DFT results

Q: What does optB88-vdW//rev-vdW-DF2 give for the reaction Ti(NH3)I* → Ti(NH2)(HI)* on N/Ti-terminated TiN(100) (remark: this method puts whole depositions too far uphill)?
A: The reaction energy with each species adsorbed separately is 1.25 eV.

Task: estimate the ωB97M-V//r2SCAN+rVV10 result for AlMe2Cl adsorbed on α-cristobalite SiO2(101) with 2.4 OSiMe3 and 2.4 OH per nm² (not dissociated, surface concentration 0.61E14 cm-2) (remark: not checked against measurements; distant slab atoms move, so it may depend on the cell's size; one of several forms of this termination).
Answer: energy of adsorption from one-half of an isolated [(CH3)2AlCl]2 molecule -0.61 eV

Q: What does HSE give for a Ga dangling bond (backed by three N) near the interface of Al2SiO5 on GaN(0001) (0.9 Å into the GaN from interface 1, the Ga face, (0001), of GaN against Al2SiO5, total charge 0, reaction: Ga• + H2 → Ga-H + H) (remark: one path at one site in one model; the end was held apart, and is no minimum; the released atom ends up bonded, not free; not checked against measurements)?
A: The relative energy of the final state (zero: separated neutral dangling bond and H2 gas molecule) is 1.54 eV.

Q: What does r²SCAN give for a Zn atom (bonded to 4 O; 2.94 Å from the defect) at an O vacancy holding one H (charge -1; as H on metal; the missing O was bonded to 1 Ga and 3 Zn; nearest metals Zn at 1.5 Å, Zn at 1.6 Å, Zn at 1.8 Å, Zn at 2.0 Å and Zn at 3.3 Å) in a-GaZnO (Ga:Zn = 1:2) (remark: such values missed their lab check; a learned potential made the glass; metals trap two of the electrons, and in HSE06 such forms are almost never as stable as charge +1)?
A: The QCC C_Q for Zn-67 is 26.8 MHz and the EFG asymmetry parameter η is 0.47.

Q: What does r2SCAN+rVV10//rev-vdW-DF2 give for HCO* → CO* + H* on Co/Si-terminated CoSi(100) (remark: the same calculation in rev-vdW-DF2 missed its lab check; the saddle is mainly another motion than the bond's breaking; the slab's lower magnetic state isn't used)?
A: The reaction barrier measured from the adsorbed reactant is 0.61 eV.

Q: What does transition-state theory on ωB97M(2)//PBE0-D3(BJ) give for the gas-phase reaction AlH2(NMe2) → AlH + HNMe2 (remark: not checked against measurements; the program warned about an electronic state)?
A: The log10 of the first-order rate coefficient at the high-pressure limit, in s⁻¹, at 200 °C is -18.2, the log10 of the first-order rate coefficient at the high-pressure limit, in s⁻¹, at 300 °C is -12.6 and the log10 of the first-order rate coefficient at the high-pressure limit, in s⁻¹, at 400 °C is -8.7.

Q: What does rev-vdW-DF2 give for the reaction MoI* + H* → Mo* + HI* on Mo(111) (remark: this method puts whole depositions too far uphill)?
A: The reaction energy with each species adsorbed separately is 2.32 eV.

Task: estimate the binary-encounter-Bethe (BEB) theory on Hartree-Fock orbitals with an ωB97M-V threshold result for gaseous MoH(CO)3 (name: tricarbonylhydridomolybdenum) (remark: not checked against measurements; Hartree-Fock's electronic state may differ from DFT's).
Answer: electron-impact total ionization cross section (TICS) at 70 eV 13.0 Å², electron-impact total ionization cross section (TICS) at 100 eV 13.1 Å², electron-impact total ionization cross section (TICS) at 200 eV 10.9 Å², electron-impact total ionization cross section (TICS) at 500 eV 6.72 Å² and electron-impact total ionization cross section (TICS) at 1000 eV 4.16 Å²

Q: What does rev-vdW-DF2 give for the reaction MoH(Cp)* → Mo(Cp)* + H* on Mo/N-terminated β-Mo2N(001) (remark: this method missed its lab check)?
A: The reaction barrier measured from the adsorbed reactant is 0.63 eV.

Q: What does r2SCAN+rVV10 give for one Ti atom on free-standing pristine hexagonal bilayer SiO2 (where it lands) (remark: this method missed its lab check)?
A: The atom-to-midplane distance of the sheet is 4.61 Å.

Task: estimate the PBE0-D3(BJ)/SMD//B3LYP-D4 result for NH3-assisted hydrolysis of the Si–O bond in the SiO2 cluster model Si(OH)3-OSiH3 in aqueous solution (3 additional explicit water molecules, 1 M etchant, associative mechanism) (remark: this method missed its lab check).
Answer: Gibbs energy of activation at 25 °C taken as the largest increase from the reactants or any preceding minimum 59.0 kJ/mol and log10 of the pseudo-first-order Eyring rate constant per bond in s⁻¹ at 25 °C and 1 mol/L etchant 2.5

Task: estimate the HSE06 on r2SCAN+rVV10 geometries result for polar orthorhombic (Pca21) Hf0.5Zr0.5O2 with La on 6.25% of the cation sites, Sc on 6.25% of the cation sites and compensating vacancies on 3.12% of the O sites (stress-free, one quasi-random Hf14Zr14La2Sc2O62 cell) (remark: not checked against measurements; the polar phase is strongly distorted).
Answer: calculated energy band gap (counting any defect levels) 5.38 eV

Task: estimate the HSE06 on r2SCAN geometries result for an O atom (bonded to 3 In and 1 Zn; 3.34 Å from the defect) at an O vacancy holding one H (charge +1; as H on metal; the missing O was bonded to 4 In; nearest metals In at 2.1 Å, In at 2.3 Å, In at 2.3 Å, In at 2.5 Å and Ga at 3.5 Å) in amorphous In-Ga-Zn-O (In:Ga:Zn = 3:1:2) (remark: such values missed their lab check; a learned potential made the glass).
Answer: oxygen-17 quadrupolar coupling C_Q -1.93 MHz

Q: What does HSE give for interstitial boron (B_i) diffusion in alpha-quartz GeO2 (space group P3_121, No. 152) (path: the lowest for long-range travel, charge +1) (remark: not checked against measurements)?
A: The migration barrier Em is 2.90 eV, the ΔVm (> 0 if the migration barrier rises under compression) is -3.7 Å^3, the rate of change of the diffusion barrier with equibiaxial tensile strain in the (001) plane is 60 meV/%, the minimum strain derivative of the migration barrier over orientations, uniaxial stress along [100] (tensile strain positive) is -1 meV/% and the max. dE_m/dε over orientations (uniaxial stress ∥ [100], tensile ε > 0) is 49 meV/%.

Task: estimate the HSE06 on r2SCAN geometries result for a Zn atom (bonded to 4 O; to 5 O without the defect; 2.54 Å from the defect) at an O vacancy (charge 0; the missing O was bonded to 1 In and 3 Zn; nearest metals Zn at 1.6 Å, Zn at 1.8 Å, In at 1.9 Å, Zn at 2.5 Å and Ga at 3.3 Å) in a-InGaZnO4 (remark: such values missed their lab check; a learned potential made the glass).
Answer: QCC C_Q for Zn-67 -25.4 MHz

Task: estimate the optB88-vdW//rev-vdW-DF2 result for the reaction 15 AlH3(N(CH3)3)(g) + 2 IrF6(g) → Ir2Al9(s) + 6 AlHF2(g) + 15 N(CH3)3(g) + 39/2 H2(g) (remark: this method missed its lab check, putting depositions too far uphill).
Answer: ΔE_elec of reaction -28.86 eV, ΔrG at 200 °C, pi = 1 bar for every gas -44.24 eV, ΔrG at 300 °C, pi = 1 bar for every gas -47.20 eV and ΔrG at 400 °C, pi = 1 bar for every gas -50.18 eV

Q: What does r2SCAN+rVV10 give for fluorinated m-ZrO2(001), with 7.5 bridging F per nm², after adsorbing 3.7 HF per nm² (in-plane supercell area: 1.07 nm2) (remark: from a provisional projection)?
A: The mean ICOHP for H-O pairs where the added H binds to 1 O is -9.24 eV and the ICOBI-derived mean bond order of H–O bonds formed by added H having 1 O in the first coordination shell is 0.77.

Q: What does B3LYP-D4/C-PCM give for the fourth transition state in the aqueous cleavage of the Ge-O bond of GeCl3-OGeH3 (a cluster model of GeO2) by F⁻ (3 further explicit waters, etchant at 1 mol/L, associative path; at this point: Ge-O breaks)?
A: The length of the Ge–O bond to the leaving group is 2.830 Å and the imaginary frequency magnitude is 55 1/cm.

Task: estimate the rev-vdW-DF2 result for Al(OiPr)3 adsorbed on bare Cu(111) (not dissociated, surface concentration 0.67E14 cm-2) (remark: the same calculation in r2SCAN+rVV10 missed its lab check; counts from the monomer, though the vapour can be largely dimers).
Answer: adsorption energy E_ads (negative = exothermic) -1.76 eV

Task: estimate the RPBE result for H2 adsorbed on bare Rh(111) (coverage 1.01 per nm², reacted: split into 2 × H (on Rh), 1 H-H bond opened) (remark: the same calculation in r2SCAN+rVV10 missed its lab check; other products may be lower).
Answer: E_ads for reactive adsorption from the gas phase (negative if exothermic) -0.76 eV

Task: estimate the DD-PBE0 on HSE06 geometries result for V_N-F_O in sinoite (Si2N2O) (charge +1, spin 1/2, about C1 symmetry, nucleus: Si with 1 O at 1.61 Å and 2 N at 1.70 to 1.73 Å, with the most spin) (remark: this charge is never the stable one).
Answer: local spin population from Voronoi analysis 0.251 electrons

Task: estimate the ωB97M-V//r2SCAN+rVV10 result for the etch reaction 1/2 Cr2O3(s) + 3 Hacac(g) → Cr(acac)3(g) + 1.5 H2O(g) of bulk crystalline Cr2O3 (space group R-3c) (remark: only r2SCAN+rVV10 has a lab check's verdict).
Answer: overall reaction energy per atom removed -0.41 eV

Q: What does RPBE//r2SCAN+rVV10 give for the ligand transfer O* + MoF6 → O-MoF5* + F*, which hands F to a top Ga atom (originally bonded to 3 O) on β-Ga2O3 (010), clean surface (in-plane supercell area: 1.37 nm2) (remark: not checked against measurements; other bonds change too; the surface is metastable, as it has a lower form)?
A: The product energy relative to the isolated reactants, at the most favourable site found is -1.46 eV.

Task: estimate the r2SCAN on HSE06 geometries result for a vacancy of Ga next to a vacancy of N in wurtzite GaN (space group P63mc) (charge -1, spin 1/2, about C1 symmetry, nucleus: N with 4 Ga at 1.94 to 1.96 Å, 2.97 Å from the atom with the most spin) (remark: in a test radical the isotropic part was over 25% off the all-electron value).
Answer: isotropic hyperfine parameter A_iso of ¹⁴N 4.63 MHz and axial part b of the ¹⁴N hyperfine interaction (A∥ = a_iso + 2b) 2.19 MHz

Task: estimate the HSE06 (partly with r2SCAN force constants) + T-matrix and Boltzmann transport result for the Sc_Al defect in AlN (BTE-RTA at 300 K, neutral defect density of 1e20 cm^-3) (remark: the same calculation in r2SCAN missed its lab check).
Answer: vibrational frequency below which modes carry 50% of the phonon heat flux 3.7 THz and Λph at 50% cumulative κph 420 nm

Q: What does PBEsol (partly with r2SCAN force constants) + T-matrix and Boltzmann transport give for the N_P defect in GaP (neutral defects at 1e20 cm⁻³) (remark: the same calculation in r2SCAN missed its lab check)?
A: The κ_lat at room temperature with the defects modeled as pure mass disorder is 91.4 W/(m·K) and the lattice thermal conductivity at room temperature with defect scattering from force-constant changes only is 71.5 W/(m·K).

Q: What does ωB97X-D3(BJ) give for the gas-phase reaction MoO2Br2 + Si(NH2)(OSiH3)3 → MoO2(NH2)Br + SiBr(OSiH3)3 (second reactant: a molecular model of an amino group on oxide; surface modeled: silicon oxynitride)?
A: The ΔS_rxn at 298 K and 1 bar is 0.3 J/(mol K) and the ΣZPE(products) − ΣZPE(reactants) is -0.7 kJ/mol.

Q: What does r2SCAN+rVV10 give for the band of the rock of BH2 bonded to Ge and Si (mixed with the bend of SiH bonded to three Si; one mode per cell) at the reacting site after the step BH3(g) + H* → BH2* + H2(g) (at a surface Ge atom next to Si) on H-covered Si(001)-2×1 (2.4 nm² cell) (remark: the product may have lower forms)?
A: The relative contribution of the named vibration to the band is 70 %.

Task: estimate the HSE06-D3(BJ)//r2SCAN+rVV10 with a ωB97M-V cluster correction result for the reaction SiHCl3(g) → SiHCl2* + Cl* (dissociative adsorption) at the two atoms of one dimer (bare Si and bare Si) on otherwise hydrogen-covered Si0.25Ge0.75(001)-(2×1) surface, epitaxially strained to the Si lattice parameter (−3.0%) (2.36 nm² simulation cell) (remark: r2SCAN+rVV10 missed its lab check on barriers; a barrierless path may exist; one random arrangement of the alloy).
Answer: surface reaction barrier from the adsorbed reactant, E_act 0.28 eV, transition-state energy relative to the separated reactants -0.28 eV, reverse activation barrier Ea(rev) 2.26 eV and overall activation energy, largest rise from any state to a later one 0.28 eV

Q: What does harmonic transition-state theory on rev-vdW-DF2 give for *CH3C(C)CH3 → *CH3C(C)CH2 + *H over Ir(111) (remark: this method missed its lab check on barriers)?
A: The base-10 logarithm of the forward reaction rate constant in s⁻¹ at 200 °C is 5.8, the base-10 logarithm of the forward reaction rate constant in s⁻¹ at 300 °C is 7.0, the base-10 logarithm of the forward reaction rate constant in s⁻¹ at 400 °C is 7.9 and the log₁₀(k_−1/s⁻¹), reverse step, per site with θ = 1 for each reacting adsorbate, T = 300 °C is 6.3.

Q: What does HISS give for nitrogen substituting for oxygen in amorphous indium gallium zinc oxide (In:Ga:Zn = 3:2:1) (O site originally coordinated by Ga (2.00 Å) and three In (2.15, 2.17 and 2.23 Å)) (remark: a learned potential made the glass; not checked against measurements, and a related check on crystals missed; a single hole may be bound too weakly; one site in one model)?
A: The effective Hubbard correlation energy U of the defect is 0.11 eV.

Task: estimate the PBE0-D3(BJ)//ωB97X-D3(BJ) result for SeH(CF3) → Se(CF3) + H (gas phase) (remark: not checked against measurements).
Answer: 0 K bond dissociation energy 3.22 eV